Simulation summary

r2SCAN+U and HSE06 predicts that tetragonal FeCrTeO6 (P4_2nm, No. 102) has a static k value of 13.
r2SCAN+U and HSE06 predicts that monoclinic Cr2(PO4)Br (P2_1/c, No. 14) has a static k value of 10.
r2SCAN and r2SCAN+rVV10 predicts that orthorhombic SrZnSnSe4 (strontium zinc tin selenide) (Ama2, No. 40) has a static k value of 10.
DFT-r2SCAN gives monoclinic TbCl2F (C2/c, No. 15) a static k value of 10.
r2SCAN+U and HSE06 gives rhombohedral Ca3Fe2(SeO3)6 (R-3c, No. 167) a static k value of 9.
r2SCAN and r2SCAN+rVV10 gives Bi2MgTe4 (R-3m) a static k value of 48.
PBEsol+U predicts that rhombohedral CoMnO3 (cobalt manganese oxide) (R-3, No. 148) has a static k value of 16.
DFT-r2SCAN gives trigonal ZnS (zinc sulfide) (P3m1, No. 156) a static k value of 8. Experimentally, ZnS (phase not stated) has a static permittivity of 8.3 (300 K).
DFT-r2SCAN gives orthorhombic SrZrO3 (Pnma, No. 62) a static k value of 36. In experiments on SrZrO3 (Pnma), the static permittivity is 30 (ceramic, at 7 GHz).
r2SCAN+rVV10 and PBEsol+U gives hexagonal Ba2Mn2Sb2O (P6_3/mmc, No. 194) a static k value of 16.
r2SCAN+U and HSE06 gives CaFeO2 (P-421m) a static k value of 13.
r2SCAN and r2SCAN+rVV10 predicts that Ag(C4H4N2)(NO2) (C2/c) has a static k value of 5.
DFT-r2SCAN gives InAlF6 (P-31c) a static k value of 6.
r2SCAN and r2SCAN+rVV10 gives tetragonal ordered Mg0.5Cd0.5Se (I-42d, No. 122) a static k value of 8.
DFT-r2SCAN gives LiBeAs (P4/nmm) a static k value of 15.
DFT-r2SCAN predicts that monoclinic Sc2(CN2)3 (C2/m, No. 12) has a static k value of 15.
DFT-r2SCAN predicts that tetragonal ordered BaHf0.5Ti0.5O3 (P4mm, No. 99) has a static k value of 45. Experimentally, BaHf0.5Ti0.5O3 (alloy, Pm-3m) has a static permittivity of 90 (film, approximate, after 700 °C anneal, on TiN).
r2SCAN+rVV10 and HSE06 gives orthorhombic KCuUSe3 (potassium copper uranium selenide) (Cmcm, No. 63) a static k value of 11.
r2SCAN+U and PBEsol+U gives hexagonal MnInO3 (manganese indium oxide) (P6_3/mmc, No. 194) a static k value of 21.
DFT-r2SCAN predicts that orthorhombic IrS2 (iridium sulfide) (Pnma, No. 62) has a static k value of 16.
r2SCAN+U and HSE06 predicts that AlTiO3 (P1) has a static k value of 14.
r2SCAN and HSE06 gives triclinic CuZrF6 (copper zirconium fluoride) (P-1, No. 2) a static k value of 7.
DFT-r2SCAN gives NaZnPO4 (P21/c) a static k value of 5.
r2SCAN and r2SCAN+rVV10 predicts that tetragonal Ag6TaVS8 (silver tantalum vanadium sulfide) (P-4m2, No. 115) has a static k value of 5.